Computed values

| Formula | Space group | Method | Energy of mixing from Sr2CdSb2 and Sr2CdBi2 in the Cmc21 structure [meV/atom] |
|---|---|---|---|
| monoclinic strontium cadmium bismuth antimonide (Sr4Cd2BiSb3) | Cm | HSE06 | 1.268 |